Crystal, Symmetry, Case, Method, Remark, Result
3C-carborundum, -, "Ta incorporated on the Si sublattice (Ta_Si), charge state +1, free-carrier scattering neglected, defect concentration 1 × 10²⁰ cm⁻³", PBEsol (partly with r2SCAN force constants) + T-matrix and Boltzmann transport, "the same calculation in r2SCAN missed its lab check on dopants that give free carriers; the defect's scattering is probably a little low; from a small supercell, whose images affect the defect strongly", lattice thermal conductivity at 300 K (with only the defect's force-constant change) 305 W/(m K)
zinc-blende GeSi, -, "P incorporated on the Si sublattice (P_Si), ordered model, q = +1, n_def = 1×10²⁰ cm⁻³, without phonon-carrier scattering", HSE06 (partly with r2SCAN force constants) + T-matrix and Boltzmann transport, "the same calculation in r2SCAN missed its lab check on dopants that give free carriers; the real, disordered material conducts heat much less well", lattice thermal conductivity at 300 K (with only the defect's mass change) 132 W/(m K); lattice thermal conductivity at 300 K (with only the defect's force-constant change) 121 W/(m K)
alpha-Al2O3, R-3c, "As on O's site, charge +5, As relaxed off the site, like an interstitial beside a vacancy, no free-carrier scattering, 1e20 defects/cm³, averaged over directions", r2SCAN + T-matrix and Boltzmann transport, this method missed its lab check on dopants that give free carriers, lattice thermal conductivity at 300 K (with only the defect's mass change) 32.9 W/(m K)
beta-Ga2O3, C2/m, "interstitial Li, charge +1, no free-carrier scattering, 1e20 defects/cm³, averaged over directions", HSE06 (partly with r2SCAN force constants) + T-matrix and Boltzmann transport, the same calculation in r2SCAN missed its lab check on dopants that give free carriers; the defect's scattering is probably a little low, lattice thermal conductivity at 300 K (free paths limited by boundaries to 20 nm) 5.13 W/(m K); lattice thermal conductivity at 300 K (free paths limited by boundaries to 100 nm) 7.99 W/(m K); lattice thermal conductivity at 300 K (free paths limited by boundaries to 1000 nm) 11.9 W/(m K)
wurtzite AlN, P63mc, "interstitial B, charge +1, no free-carrier scattering, 1e20 defects/cm³, averaged over directions", HSE06 (partly with r2SCAN force constants) + T-matrix and Boltzmann transport, the same calculation in r2SCAN missed its lab check on dopants that give free carriers; the defect's scattering is probably a little low, lattice thermal conductivity at 300 K (free paths limited by boundaries to 20 nm) 26.9 W/(m K); lattice thermal conductivity at 300 K (free paths limited by boundaries to 100 nm) 53.7 W/(m K); lattice thermal conductivity at 300 K (free paths limited by boundaries to 1000 nm) 93.5 W/(m K)